Calculated properties

## Sc$_3$SiN (Cmcm, No. 63)
r²SCAN results
formation energy: -1.24 eV/atom

## L12 CoPt$_3$
r²SCAN results
formation energy: -0.13 eV/atom

## cubic antiperovskite Ca3AuN
r²SCAN results
formation energy: -0.85 eV/atom

## Mg$_5$Ga$_6$ (Cmmm, No. 65)
r²SCAN results
formation energy: -0.14 eV/atom

## BiGaO3 (R3c)
r2SCANh results
formation energy: -1.64 eV/atom

## normal spinel MgAl$_2$O$_4$
r²SCAN results
formation energy: -3.27 eV/atom
measured: formation enthalpy -3.423 eV/atom (spinel, 298.15 K, equilibrium)

## bunsenite (NiO)
HSE06 results
formation energy: -1.48 eV/atom
measured: formation enthalpy -244 kJ/mol (298 K)

## Cr$_3$B$_4$ (Immm, No. 71), non-spin-polarized
r²SCAN results
formation energy: -0.36 eV/atom
measured: Cr3B4 (orthorhombic, Immm): formation enthalpy -281.2 kJ/mol (298 K)